Computed values

Crystal; Symmetry; Method; Calculated least direct gap [eV]
RaCeN2; P4/nmm; DFT (r2SCAN); 1.23
PoO2; Fm-3m; hybrid DFT (HSE06); 4.19